At the hybrid DFT (HSE06) level, Sr2Pd4ZnGe3 in P-4m2 shows a computed energy band gap of 0.00 eV.

At the DFT (r2SCAN) level, Sc2AsSb in R-3m shows a formation enthalpy of -1.35 eV/atom.

At the r2SCAN+SOC level, hexagonal titanium molybdenum aluminum carbide (TiMo2AlC2) in #194 shows a formation enthalpy of -0.56 eV/atom.

According to hybrid DFT (HSE06), monoclinic NbFe2Ni8 intermetallic in #12 has a magnetic moment per atom of 1.02 μ_B/atom.

According to DFT (r2SCAN), trigonal ZnCdSi2O6 in #156 has a strong-absorption edge at α = 10 × 10⁴ cm⁻¹ of 3.411 eV, a reflectance R at λ = 589 nm of 12.67 %, a real refractive index (589 nm) of 2.103, an Im(ñ) at 589 nm of 0.067, a real refractive index (193 nm) of 1.957 and an Im(ñ) at 193 nm of 0.474.

At the r2SCAN-L level, trigonal strontium cobalt indium oxide (SrCoInO6) in #163 (remark: doubtful: it includes the strain energy of another functional's geometry) shows a formation enthalpy of -1.34 eV/atom.

At the DD-RSH-CAM level, C2H8ZnN2O4Te2 in P21/c (at 8 GPa) shows a computed energy band gap of 3.79 eV.

At the TM level, rhombohedral InAgSeTe in #160 shows a formation enthalpy of -0.15 eV/atom.

According to DFT (PBEsol), SrBi2SnO6 in R3 (-0.8% biaxial strain in the (10-10) plane) has an elastic strain energy of 0.519 meV per atom and a mean in-plane stress σ∥ (positive = tensile) of -0.518 GPa.

At the OFR2 level, B2 IrAl in Pm-3m shows an atomic volume of 13.4 A^3/atom.

According to r2SCAN+rVV10, α-B2O3 in #152 has an electron effective mass m* of 1.57 m₀.

According to DFT (PBEsol), monoclinic Cd3HgSeTe3 in #8 has a lowest Γ-point phonon frequency excluding acoustic modes (imaginary reported as negative) of 23.98 cm^-1.